{"compound": "GaBrI2", "space_group": "#2", "method": "SevenNet-0+D3(BJ) (machine-learned potential)", "bulk modulus B [GPa]": 9}
{"compound": "WMo2Si6", "space_group": "#21", "method": "PET-MAD-S 1.6 (machine-learned potential)", "bulk modulus B [GPa]": 187}
{"compound": "Mn2As7P", "space_group": "#1", "method": "PBEsol", "density of states within about 0.4 eV of the Fermi energy [states/eV per atom]": 0.338, "highest Γ-point phonon frequency of the simulation cell [cm^-1]": 387.9, "energy of mixing ΔE_mix (reference states: MnP4 and MnAs4, both in space group P-1) [meV/atom]": 13.44}
{"compound": "AgSi", "space_group": "#11", "method": "r2SCAN+D3(BJ)", "formation energy from the elements [eV per atom]": 0.33}
{"compound": "InGa3Al2N6", "space_group": "Pmm2", "method": "PET-OMAD-S+D3(BJ) (machine-learned potential)", "remark": "without LO-TO splitting", "top zone-centre optical mode [cm^-1]": 765}
{"compound": "LaRu2GeP", "space_group": "I4mm", "system": "+1% biaxial strain in the (001) plane", "method": "vdW-DF-C09", "density of states within about 0.2 eV of the Fermi energy [states/eV per atom]": 0.432, "ΔE vs. the undeformed cell [meV/atom]": 3.063, "average in-plane stress (tensile positive) [GPa]": 2.971}
{"compound": "PdBaO3", "space_group": "#221", "method": "r2SCAN", "cell volume per atom [Å3/atom]": 13.3}
{"compound": "Ga5InPSb5", "space_group": "#25", "method": "r2SCAN", "remark": "doubtful: the gap is so narrow that the bands may be inverted", "electron effective mass m* [m_e]": 0.03}
{"compound": "AlIrRuTa", "space_group": "#47", "method": "WC", "density of states within about 0.2 eV of the Fermi energy [states/eV per atom]": 0.482, "mean Fermi speed [10⁵ m/s]": 4.866}
{"compound": "CdBaOS", "space_group": "#186", "method": "mTASK", "remark": "doubtful", "hole eff. mass (directional harmonic avg.) [m_e]": 3.499}
{"compound": "r-BN", "system": "[11-20] axis strained uniaxially by +1%", "method": "rev-vdW-DF2", "remark": "doubtful", "c-axis phonon thermal conductivity κph at T = 300 K [W m-1 K-1]": 8.774, "experiment": "unstrained BN (hexagonal (α-BN), P63/mmc): thermal conductivity 2.9 W/(m K) (along c)"}
{"compound": "ScLuB2O6", "space_group": "#148", "system": "[0001] axis strained uniaxially by +1%", "method": "r2SCAN", "ΔE vs. the undeformed cell [meV/atom]": 0.466, "uniaxial normal stress (compression negative) [GPa]": 1.407}
{"compound": "PdPtHf4", "space_group": "#123", "system": "[001] axis strained uniaxially by -2.4%", "method": "HSE06", "cell volume per atom [Å3/atom]": 19.3}
{"compound": "ZrHfS2Te2", "space_group": "#164", "system": "ε_biax = +1.5% in the (0001) plane", "method": "vdW-DF", "density of states within about 0.2 eV of the Fermi energy [states/eV per atom]": 0.331, "average in-plane stress (tensile positive) [GPa]": 1.354}
{"compound": "MgCuTe2", "space_group": "Amm2", "method": "PBEsol", "formation energy from the elements [eV per atom]": -0.29}
{"compound": "Au2MgSiSSe3", "space_group": "#8", "method": "PBEsol", "lowest zone-centre optic mode frequency (negative when imaginary) [cm^-1]": -39.35}